Computed values

- the gas-phase dissociation TaCl4(dmae)⁺ → TaCl3(dmae) + Cl⁺, dmae: 2-dimethylaminoethoxo: ωB97M-V//ωB97X-D3(BJ) (remark: not checked against measurements) ΔE_diss(0 K) 7.44 eV
- gas-phase dissociation Hf(NMe2)2(OEt)⁺ → Hf(NMe2)(OEt) + NMe2⁺: ωB97M-V//ωB97X-D3(BJ) (remark: not checked against measurements; a ground state's spin is unsure; the ion is taken intact, though it has a lower isomer) ΔE_diss(0 K) 7.05 eV
- breakup of the free negative ion COBr2⁻ into CBr2 and O⁻ fragments: ωB97M-V//ωB97X-D3(BJ) (remark: not checked against measurements) ΔE_diss(0 K) 7.72 eV
- gas-phase dissociation Si(NH3)⁻ (in loosely held pieces) → Si⁻ + NH3: ωB97M-V//ωB97X-D3(BJ) (remark: not checked against measurements) ΔE_diss(0 K) 0.19 eV
- gas-phase dissociation Y(EtCp)2⁻ → Y(EtCp) + EtCp⁻: ωB97M-V//ωB97X-D3(BJ) (remark: not checked against measurements; spin-contaminated; a ground state's spin is unsure) ΔE_diss(0 K) 2.68 eV
- the gas-phase dissociation GaH3(py)⁺ → GaH3⁺ (as loosely held pieces) + pyridine, py: pyridine: ωB97M-V//ωB97X-D3(BJ) (remark: not checked against measurements) ΔE_diss(0 K) 2.70 eV
- the gas-phase dissociation SnEt⁺ → Sn⁺ + C2H5: ωB97M-V//ωB97X-D3(BJ) (remark: not checked against measurements) ΔE_diss(0 K) 2.42 eV
- CI2⁻ formation by gas-phase elimination of atomic I from CI3⁻: ωB97M-V//ωB97X-D3(BJ) (remark: not checked against measurements) ΔE_diss(0 K) 2.04 eV
- the gas-phase dissociation nBuSH⁻ (in loosely held pieces) → CH3CH2CH2CHSH⁻ + H, parent molecule: 1-butanethiol: ωB97M-V//ωB97X-D3(BJ) (remark: not checked against measurements; the ion is at best metastable) ΔE_diss(0 K) 2.74 eV
- gas-phase dissociation triazole⁺ → C2H2N3⁺ (SMILES C1=NC=N[N]1) + H, parent molecule: 1,2,4-triazole: ωB97M-V//ωB97X-D3(BJ) (remark: not checked against measurements; a ground state's spin is unsure) ΔE_diss(0 K) 5.03 eV
- gas-phase dissociation MeNHNH2⁺ → CH3NHNH⁺ + H, parent molecule: methylhydrazine: ωB97M-V//ωB97X-D3(BJ) (remark: not checked against measurements) ΔE_diss(0 K) 2.90 eV
- gas-phase fragmentation of Ta(O)H2⁺ to O⁺ and neutral TaH2: ωB97M-V//ωB97X-D3(BJ) (remark: not checked against measurements; a ground state's spin is unsure) ΔE_diss(0 K) 14.01 eV
- formation of the InCl2⁻ product ion from gas-phase InCl2(PH3)⁻ by PH3 loss: ωB97M-V//ωB97X-D3(BJ) (remark: not checked against measurements) ΔE_diss(0 K) 0.16 eV
- BI⁺ formation from gaseous BHI⁺ by neutral loss of H: ωB97M-V//ωB97X-D3(BJ) (remark: not checked against measurements) ΔE_diss(0 K) 4.91 eV
- gas-phase dissociation CF3CF2CHF2⁻ (much stretched) → CF3CF2CHF + F⁻, parent molecule: 1,1,1,2,2,3,3-heptafluoropropane: ωB97M-V//ωB97X-D3(BJ) (remark: not checked against measurements; the ion is at best metastable) ΔE_diss(0 K) 1.47 eV
- gas-phase dissociation AlMeI⁻ → AlMe + I⁻: ωB97M-V//ωB97X-D3(BJ) (remark: not checked against measurements) ΔE_diss(0 K) 0.92 eV
- unimolecular decomposition of the isolated AlCl(OH)2 cation to AlCl(OH) + OH⁺: ωB97M-V//ωB97X-D3(BJ) (remark: not checked against measurements) ΔE_diss(0 K) 7.39 eV
- gas-phase dissociation HfCp(NH2)2⁺ → HfCp(NH2) + NH2⁺: ωB97M-V//ωB97X-D3(BJ) (remark: not checked against measurements; spin-contaminated) ΔE_diss(0 K) 9.98 eV
- the gas-phase dissociation Ir(Me-amd)⁻ (rearranged) → Ir⁻ + Me-amd, Me-amd: N,N'-dimethylacetamidinato: ωB97M-V//ωB97X-D3(BJ) (remark: not checked against measurements) ΔE_diss(0 K) 2.36 eV
- breakup of the free negative ion AlHCl2⁻ into AlHCl and Cl⁻ fragments: ωB97M-V//ωB97X-D3(BJ) (remark: not checked against measurements) ΔE_diss(0 K) 2.35 eV
- gas-phase dissociation GeMe3(StBu)⁺ → GeMe3⁺ + StBu: ωB97M-V//ωB97X-D3(BJ) (remark: not checked against measurements) ΔE_diss(0 K) 1.65 eV
- Mo(O)H2⁻ formation by gas-phase elimination of atomic O from MoO2H2⁻: ωB97M-V//ωB97X-D3(BJ) (remark: not checked against measurements; unsure, as CCSD(T) disagrees; a ground state's spin is unsure) ΔE_diss(0 K) 7.33 eV
- dissociation of HfBr⁻ into Hf and Br⁻ in the gas phase: ωB97M-V//ωB97X-D3(BJ) (remark: not checked against measurements; an atom's spin-orbit lowering may be too small) ΔE_diss(0 K) 1.58 eV
- the gas-phase dissociation GeMe2F2⁺ → GeMe2F⁺ + F: ωB97M-V//ωB97X-D3(BJ) (remark: not checked against measurements) ΔE_diss(0 K) 2.16 eV